Computed values

* Ta₃As (No. 1), neutral As-site vacancy (V_{As}), 32-atom cell, As-rich: r2SCAN meta-GGA E_f 3.46 eV
* KMg₄Bi₃ (No. 123), neutral Bi-site vacancy (V_{Bi}) (4-fold site), 32-atom cell, from the pure elements: DFT (PBEsol) (remark: doubtful) E_f 1.99 eV
* NaSrLaBr₆ (No. 143), neutral Br-site vacancy (V_{Br}) (next to 8 Br, 2 La, 1 Na and 1 Sr), 27-atom cell, from the pure elements: HSE06 hybrid DFT E_f 3.64 eV
* Nb₆Mo₅Rh (No. 12), neutral Nb-site vacancy (V_{Nb}) (next to 6 Mo and 2 Rh), 24-atom cell, from the pure elements: PET-OMAD-S (machine-learned potential) E_f 3.87 eV
* LaRhNiSnSb (No. 129), neutral antisite Rh on the Sn sublattice (Rh_{Sn}), 30-atom cell, from the pure elements: r²SCAN+SOC (remark: doubtful: it includes the strain energy of another functional's geometry) E_f 1.01 eV
* TiMo₇ (No. 166), neutral Ti-site vacancy (V_{Ti}), 32-atom cell, Ti-rich: HSE06 hybrid DFT (remark: doubtful: it includes the strain energy of another functional's geometry) E_f 4.57 eV
* Ba2MgGa4Al3 (P-4m2), neutral Ba vacancy, 30-atom cell, from the pure elements: SOGGA (remark: doubtful: it includes the strain energy of another functional's geometry) E_f 3.73 eV
* Fe₁₁Co₅ (No. 123), neutral Fe-site vacancy (V_{Fe}) (site 1 of 4), 32-atom cell, Fe-rich: r²SCAN+rVV10 (remark: doubtful: it includes the strain energy of another functional's geometry) E_f 2.13 eV
* Cd₃Zn₂SSe₄ (No. 8), neutral Se-site vacancy (V_{Se}) (next to 3 Cd and 1 Zn), 30-atom cell, from the pure elements: DFT-LDA (remark: doubtful: it includes the strain energy of another functional's geometry) E_f 2.89 eV
* Ag7Cu2 (C2/m), neutral B interstitial, 36-atom cell, Cu-rich: DFT-LDA (remark: doubtful: it includes the strain energy of another functional's geometry) E_f 0.98 eV
* K2Sc2As2O (I4/mmm), neutral As vacancy, 35-atom cell, from the pure elements: r2SCAN meta-GGA E_f 3.19 eV
* Sn₂AsTe (No. 164), neutral antisite Sn on the As sublattice (Sn_{As}) (site 1 of 2), 36-atom cell, from the pure elements: HSE06 hybrid DFT (remark: doubtful: it includes the strain energy of another functional's geometry) E_f 0.29 eV
* Mg₃BN₃ (No. 123), neutral Mg-site vacancy (V_{Mg}) (5-fold site), 56-atom cell, from the pure elements: PET-OMat-S (machine-learned potential) E_f 2.75 eV
* TaNbMoAl₉ (No. 8), neutral antisite Nb on the Al sublattice (Nb_{Al}) (next to 8 Al, 2 Mo and 2 Ta), 36-atom cell, from the pure elements: DFT (PBEsol) E_f 0.69 eV
* YNi5B2 (Immm), neutral B vacancy, 32-atom cell, from the pure elements: r2SCAN meta-GGA E_f 1.95 eV
* TiSn₄S₂Se₈ (No. 156), neutral antisite S on the Se sublattice (S_{Se}) (site 2 of 8), 60-atom cell, from the pure elements: r²SCAN+rVV10 (remark: doubtful: it includes the strain energy of another functional's geometry) E_f -0.23 eV
* Mg₃CdZn₄S₈ (No. 8), neutral S-site vacancy (V_{S}) (site 8 of 8), 32-atom cell, from the pure elements: DFT (PBEsol) E_f 3.18 eV
* Mn₅Si (No. 189), neutral Mn-site vacancy (V_{Mn}) (next to 10 Mn and 2 Si), 36-atom cell, Mn-rich: r2SCAN meta-GGA (remark: doubtful: the reference from which the result counts may be unsound) E_f 1.81 eV
* CsRb₂YI₆ (No. 146), neutral antisite Cs on the Rb sublattice (Cs_{Rb}) (site 2 of 2), 30-atom cell, from the pure elements: HSE06 hybrid DFT (remark: doubtful: it includes the strain energy of another functional's geometry) E_f -0.13 eV
* YB₂C₂ (No. 127), neutral interstitial B (Bᵢ), 40-atom cell, from the pure elements: DFT (PBEsol) E_f 2.26 eV
* CuInGa₄O₈ (No. 216), neutral Ga-site vacancy (V_{Ga}), 28-atom cell, from the pure elements: r2SCAN meta-GGA E_f 5.01 eV
* Zr₅Sb₃S (No. 162), neutral Sb-site vacancy (V_{Sb}), 54-atom cell, from the pure elements: OFR2 (remark: doubtful: it includes the strain energy of another functional's geometry) E_f 3.30 eV
* GeAl₂O₄ (No. 40), neutral O-site vacancy (V_{O}) (site 3 of 3), 42-atom cell, from the pure elements: DFT-LDA (remark: doubtful: it includes the strain energy of another functional's geometry) E_f 6.36 eV
* CaZn₄Al₂ (No. 139), neutral Ca-site vacancy (V_{Ca}), 28-atom cell, from the pure elements: AM05 (remark: doubtful: it includes the strain energy of another functional's geometry) E_f 1.73 eV
* CsTe₂O₆ (No. 227), neutral Xe interstitial defect (Xeᵢ), 36-atom cell, from the pure elements: r²SCAN+D3(BJ)-ATM (remark: doubtful: it includes the strain energy of another functional's geometry) E_f 4.17 eV
* Y8GeP3Te4 (R-3m), neutral Y interstitial, 32-atom cell, from the pure elements: DFT-LDA (remark: doubtful: it includes the strain energy of another functional's geometry) E_f 2.97 eV
* Pd5In (R32), neutral Pd vacancy (next to 3 In and 9 Pd), 24-atom cell, Pd-rich: r²SCAN+SOC (remark: doubtful: it includes the strain energy of another functional's geometry) E_f 0.97 eV
* BiGaO₃ (No. 62), neutral Ga-site vacancy (V_{Ga}), 40-atom cell, from the pure elements: DFT-LDA (remark: doubtful: it includes the strain energy of another functional's geometry) E_f 6.42 eV
* CuMnSeTe (Cm), neutral Se vacancy, 32-atom cell, from the pure elements: HSE06 hybrid DFT (remark: doubtful: it includes the strain energy of another functional's geometry) E_f 2.03 eV
* Y₈Sn₅Bi (No. 82), neutral Y-site vacancy (V_{Y}) (site 1 of 2), 28-atom cell, from the pure elements: HSE06 hybrid DFT (remark: doubtful: it includes the strain energy of another functional's geometry) E_f 2.12 eV
* MgSc2Hf (P4/mmm), neutral Sc vacancy, 48-atom cell, from the pure elements: HSE06 hybrid DFT (remark: doubtful: it includes the strain energy of another functional's geometry) E_f 1.98 eV
* pyrochlore Hg₂Sb₂O₇, neutral Hg-site vacancy (V_{Hg}), 44-atom cell, from the pure elements: r2SCAN meta-GGA (remark: doubtful: a missing or small moment may come from starting with too little spin, or none) E_f 4.08 eV